Simulation summary

HSE12+SOC predicts that Si2GeSn [I212121] has a calculated largest spacing between adjacent energy levels near the Fermi level of 0.924 eV and a calculated E_gap (HOMO-LUMO) of 0.924 eV.

GGA-PBEsol predicts that ZnMoF₆ [R3̄, No. 148] has a cell volume per atom of 13.6 Å3/atom.

optB88-vdW gives the (100) surface of Nb₆VPt [I4/mmm, No. 139] (11.4 Å thick layer) (remark: doubtful: it includes the strain energy of another functional's geometry) a surface energy γ of 2.38 J/m².

HSE06+D3(BJ) gives an In(Zn) center in ZnSbI [C2/c, No. 15] (1 out of 10) (remark: doubtful) a ΔE_sub of 1.26 eV.

SevenNet-0 (machine-learned potential) gives the (112̄0) surface of Mg₃Pd₄Al₂ [P3̄m1, No. 164] (8.7 Å thick layer) a surface energy γ of 1.00 J/m².

HSE predicts that the (110) surface of anatase TiO₂ (5.3 Å thick layer) has a calculated Eg^dir of 4.416 eV. Experimentally, bulk TiO2 (anatase, I41/amd) has a smallest direct gap of 3.5 eV.

r²SCAN gives a neutral B interstitial in Ag7Al [P-1] (24-atom cell) a greatest distance moved by any host atom of 0.271 Å.

rev-vdW-DF2 gives an As(V) center in tetragonal VIr (1 out of 16) (remark: doubtful: it includes the strain energy of another functional's geometry) a ΔE_sub of 1.21 eV.

HSE predicts that the (110) surface of ordered Mg₀.₅Hg₀.₅Te [I4̄2d, No. 122] (13.7 Å thick layer) has a VBM depth below vacuum of 5.83 eV.

r²SCAN gives CaB2C2 [I4/mcm] a bulk modulus B0 of 142 GPa.

MACE-MPA-0 (machine-learned potential) predicts that a neutral V-on-Rh antisite (site 3 of 3) in V3Rh5 [Amm2] (32-atom cell, Rh-rich) has a formation energy E_f of 1.65 eV.

GGA-PBEsol predicts that a Zr(U) center in rocksalt USb (1 out of 16) has a lattice parameter a of 6.070 Å, a doped-site bond distance d_avg, averaged over the 6 nearest neighbours of 2.968 Å and a ΔV/V (per-atom volumes) of -1.028 %.

optB86b-vdW predicts that In₃Al₃NP₅ [P3m1, No. 156] (remark: doubtful: it includes the strain energy of another functional's geometry) has a formation energy from the elements of -0.32 eV per atom.

MGGAC gives the (11-20) surface of CsYSnCl6 [P312] (14.3 Å film) a VBM depth below vacuum of 6.57 eV.

GGA-PBEsol predicts that a V(Ti) (q = 0) center in TiMoAl₆ [P4/mmm, No. 123] (32-atom host supercell) has an electronic density of states near the Fermi level (within about 0.4 eV) of 0.430 states/eV per atom.

PET-OMat-S (machine-learned potential) predicts that a Pd(Pt) center in Zr₂PtNi₂ [P4/mbm, No. 127] (1 out of 6) has a ΔE_sub of 0.65 eV.

HSE gives a Mg(Li) center in Cs₂LiPO₄ [Cmc2₁, No. 36] (1 out of 4) a lattice parameter a of 5.824 Å, a b lattice parameter of 12.93 Å, a cell length c of 8.263 Å, a doped-site bond distance d_avg, averaged over the 4 nearest neighbours of 2.041 Å and a ΔV/V (per-atom volumes) of 6.870 %.

r²SCAN gives Ti₃Ir₂Ga₃ [P6̄2m, No. 189] a lattice parameter a of 7.004 Å and a cell length c of 2.962 Å.

HSE predicts that the (110) surface of MoNiP [Pnma] (9.2 Å film) (remark: doubtful: it includes the strain energy of another functional's geometry) has a surface energy γ of 2.08 J/m².

GGA-PBEsol predicts that HfRh₂Ga [P4/mmm, No. 123] has an electronic density of states near the Fermi level (within about 0.4 eV) of 0.478 states/eV per atom.

BEEF-vdW predicts that MnFe2Co2 [P-1] (remark: doubtful: it includes the strain energy of another functional's geometry) has a formation energy from the elements of 0.04 eV per atom.

r²SCAN+rVV10 predicts that a neutral Fe vacancy in Hf6FeNi [C2/m] (32-atom cell) has an electronic density of states near the Fermi level (within about 0.4 eV) of 1.023 states/eV per atom.

HISS predicts that the (101̄0) surface of Mn₃Cu₄Ge₂ [P6̄2m, No. 189] (6.0 Å thick layer) has an electronic density of states near the Fermi level (within about 0.2 eV) of 0.328 states/eV per atom, a spin polarisation of the electronic states near the Fermi level of -25.51 % and a maximum site-projected spin moment of 4.406 μB.

r²SCAN+D3(BJ) gives a Te(S) (q = 0) center in Hf₃S₂Se₂Te₂ [C2, No. 5] (27-site supercell, all Δμ = 0 relative to the elemental phases) a formation energy E_f of 1.44 eV.